First-principles data

Within PBEsol, MoPtAl<sub>2</sub> (P4/mmm) (-3% biaxial strain in the (001) plane) is found to have a density of states within about 0.2 eV of the Fermi energy of 0.753 states/eV per atom, an average electron speed at the Fermi level of 3.084 10⁵ m/s, an E(ε) − E(0) of 10.27 meV atom⁻¹ and an average in-plane stress (tensile positive) of -4.322 GPa.

Within WC, Pd5Ge2Si3 (P4/mmm) (on the lattice of Ru5Ge2Si3) is found to have a density of states within about 0.2 eV of the Fermi energy of 0.297 states/eV per atom.

Within PBEsol, BaLaZr<sub>2</sub>O<sub>5</sub> (P4/mmm) (on the lattice of BaLaTi2O5) is found to have a density of states within about 0.2 eV of the Fermi energy of 0.205 states/eV per atom.

Au<sub>2</sub>GeSb (R-3m) was studied in MS-B86bl, where its density of states within about 0.2 eV of the Fermi energy equals 0.421 states/eV per atom and its average electron speed at the Fermi level equals 10.88 10⁵ m/s.

Within mBEEF, MgZrPtAg (F-43m) is found to have a density of states within about 0.2 eV of the Fermi energy of 0.618 states/eV per atom and an average electron speed at the Fermi level of 4.691 10⁵ m/s.

WRu<sub>2</sub>Ag (Cmcm) was studied in PBEsol, where its density of states within about 0.2 eV of the Fermi energy equals 1.018 states/eV per atom, its Voigt–Reuss–Hill shear modulus equals 88.63 GPa, its Young's modulus (Voigt–Reuss–Hill average) equals 238.7 GPa, its ν<sub>H</sub> equals 0.346, its v<sub>L</sub> (polycrystal) equals 5.168 km s⁻¹ and its transverse sound velocity v<sub>t</sub> of the polycrystalline aggregate equals 2.506 km s⁻¹.

Within HSE06, NbIr<sub>7</sub> (Fm-3m) (on the lattice of ZrIr7) is found to have a density of states within about 0.2 eV of the Fermi energy of 0.660 states/eV per atom.

MgTi<sub>2</sub>Mo (P4/mmm) was studied in LAK, where its density of states within about 0.2 eV of the Fermi energy equals 0.916 states/eV per atom and its average electron speed at the Fermi level equals 2.708 10⁵ m/s.